Computed values

Ru2CuAl3 (Cmmm) was studied in GGA-PBEsol, where its θD from the mean sound velocity equals 528.4 K. BaTaBiO6 (P312) was studied in GGA-PBEsol, where its θD from the mean sound velocity equals 280.8 K.